DFT results

compound; system; theory; remark; adsorption energy before reaction (negative if bound) [eV]; reaction energy (from the separated reactants to the separated products) [eV]
mono-H-terminated Si(100)-(2×1) (one H bonded to each dimer atom); "etch step (*Si)SiI3 + I(g) → *Si• + SiI4(g) (I• breaking the last Si-Si back bond; once the site has reacted with 2 HI), 1.18 nm² cell"; rev-vdW-DF2//r2SCAN+rVV10; "not checked against measurements; other bonds change too; without the halogen atom's spin-orbit coupling"; -0.65; -0.95